We ran r2SCAN+rVV10 on the reaction SiH3(NSi2H6) → SiH3* + NSi2H6* (opening one of the surface's Si-Si bonds) on dimerized Si(100)-(2×1) surface saturated with one H atom per dimer atom (1.18 nm² of surface per supercell) and found that its length of the new Si-Si bond in the product is 2.34 Å and its N-Si distance of the bond formed in the reaction, in the product geometry is 1.74 angstrom.